Simulation summary

When Hf-site Cr in monoclinic HfO₂ in No. 14 (charge -1, spin 3/2, about C1 symmetry, nucleus: O with 1 Cr at 2.04 Å and 2 Hf at 2.05 to 2.12 Å, 2.04 Å from the atom with the most spin) is calculated with HSE06, the smallest-magnitude principal value of the ¹⁷O hyperfine tensor is 1.87 MHz, the oxygen-17 hyperfine interaction tensor eigenvalue with the middle absolute value is 3.11 MHz, the largest-magnitude principal value of the ¹⁷O hyperfine tensor is 6.33 MHz and the core contribution to the ¹⁷O Fermi contact term is -0.24 MHz.
We ran harmonic transition-state theory on rev-vdW-DF2 on the elementary step Ru(CH₃)Cl(CO)₃* + * → RuCl(CO)₃* + CH₃* on Ru(0001) (remark: this method missed its lab check on barriers; no saddle, as the path falls straight to the products) and found that its log10 of the forward rate constant in s⁻¹ at 200 °C is 10.3, its log10 of the forward rate constant in s⁻¹ at 300 °C is 10.7, its log10 of the forward rate constant in s⁻¹ at 400 °C is 10.9 and its log10 of the reverse rate constant in s⁻¹ at 300 °C, per site at unit coverages is 3.7.
We ran HSE06 on r2SCAN geometries on an O atom (bonded to 1 In, 1 Ga and 1 Zn; 2.79 Å from the defect) at interstitial H (charge -1; as a hydroxyl; nearest metals Ga at 2.4 Å, In at 2.6 Å, In at 2.6 Å, In at 2.6 Å and In at 2.9 Å) in a-InGaZnO (In:Ga:Zn = 2:2:1) (remark: such values missed their lab check; a learned potential made the glass; it may ionize in a larger cell; metals trap two of the electrons, and in HSE06 such forms are almost never as stable as charge +1) and found that its electric quadrupole coupling constant C_Q of the O-17 nucleus is 5.80 MHz.
We ran PBE0-D3(BJ)/SMD//B3LYP-D4 on the aqueous cleavage of the Si-Si bond of SiH(GeH3)(SiH3)-SiH3 (a cluster model of SiGe) by HF (3 further explicit waters, etchant at 1 mol/L, associative path) (remark: this method missed its lab check; the change with temperature is unreliable) and found that its common logarithm of the transition-state theory (TST) rate per bond per second in 1 molar etchant at 80 °C is -7.2.
We ran ωB97M-V//r2SCAN+rVV10 on pinacolborane adsorbed on a-Si₃N₄ with 4.3 NH₂/nm² and 4.3 NH/nm² (A = 1.16 nm² per cell) (remark: not checked against measurements; one patch of a glass that a learned potential made; the slab has a lower form) and found that its adsorption energy for molecular (undissociated) adsorption, negative if favourable is -0.99 eV.
When one excess Mo atom in methyl-terminated silicate glass (SiCOH) having 2 methyl groups per 3 Si atoms (+2 charge state, Fermi level at the middle of the gap, averaged over supercells using the most stable site in each) is calculated with r2SCAN+rVV10 on r2SCAN geometries (remark: not checked against measurements; the glass is a bond-switching model), the formation energy in the Mo-rich limit (bulk Mo reference) is 5.58 eV and the solution energy referenced to the isolated Mo atom is -0.40 eV.
When an adsorbed Mo monomer on compressively strained Ti(0001) (1.5%, biaxial) is calculated with transition-state theory on RPBE with PBEsol's prefactor (remark: not checked against measurements; functionals disagree on its spin), the rate constant k_hop(25 °C) per path, easiest direction is 9.4e+09 s⁻¹ and the rate constant k_hop(100 °C) per path, easiest direction is 2.7e+10 s⁻¹.
When the reaction Si2Cl6(g) → 1/2 Si(s) + 3/2 SiCl4(g) is calculated with rev-vdW-DF2 (remark: not checked against measurements), the reaction energy (electronic) is -0.11 eV, the Gibbs free energy of reaction at 200 °C and 1 bar partial pressure of each gas is -0.37 eV, the Gibbs free energy of reaction at 300 °C and 1 bar partial pressure of each gas is -0.41 eV and the Gibbs free energy of reaction at 400 °C and 1 bar partial pressure of each gas is -0.46 eV.
When a slab model of the tetragonal Hf₀.₅Zr₀.₅O₂ (100) surface (P42/nmc, free-standing, 10 cation layers) (hkl relative to a 3.6 Å × 3.6 Å × 5.2 Å cell, alternating Hf and Zr cation planes, unpassivated) is calculated with PBEsol on r2SCAN+rVV10 geometries (remark: not checked against measurements; it may have no barrier to the lower form; only metastable), the E_surf (mean of both faces) is 1.55 J/m2, the ΔE_tot w.r.t. the bulk P21/c phase is 466.4 meV per cation and the magnitude of the vacuum potential step across the slab is 0.00 eV.
We ran rev-vdW-DF2 on r2SCAN+rVV10 geometries on Mg single atom + V_S(top) in free-standing 1T-HfS₂ monolayer (remark: not checked against measurements; may not be converged; assumes that the spin changes freely) and found that its activation energy for passing through the sheet from above, starting from the landing site is 2.90 eV and its energy barrier for penetration through the sheet from below, measured from the landing site is 2.21 eV.
We ran r2SCAN + transition-state theory on H_i defect in amorphous In-Ga-Zn oxide, cation ratio In:Ga:Zn = 5:1:3 (independent structural model 6 with 168 atoms) (remark: a learned potential made the glass; the activation energy is too high, to judge by measurements) and found that its activation energy for defect diffusion (charge +1, 100–400 °C) is 1.27 eV and its log10 of the pre-exponential factor of the diffusion coefficient in cm²/s, q = +1, from 100 to 400 °C is -1.2.
When Ti(N(CH3)2)2(NH3)Cl2 adsorbed on N/Ti-terminated TiN(100) is calculated with rev-vdW-DF2 (remark: this method missed its lab check), the formation energy w.r.t. Ti(s) + CH₄(g) + NH₃(g) + HCl(g) + H₂(g) is -4.24 eV.